| Crystal | Symmetry | Method | E_f [eV atom⁻¹] |
|---|---|---|---|
| tetragonal inverse Heusler Mn2RhSn | - | GGA-PBE | -0.14 |
| DyMn4O8 | Cm | r²SCAN | -2.40 |